Computed values

AlAs3V2 (P21, #4)
functional: r²SCAN+rVV10
magnetic moment: 0.00 μB per atom